Calculated properties

| Compound | Space group | Case | Theory | Effective mass of electrons [m_e] |
|---|---|---|---|---|
| Sc4InN5 | Immm | +1.6% biaxial strain in the (010) plane | DFT-PBE | 0.32 |